| Formula | Case | Functional | Remark | Relative site energy versus the average O site (q = +1) [eV] |
|---|---|---|---|---|
| interstitial H in amorphous InGaZnO4 (cooled at 3 K/ps) | mean over O sites bonded to 2 Ga + 2 Zn | DFT-r2SCAN | a learned potential made the glass; not checked against measurements | 0.22 |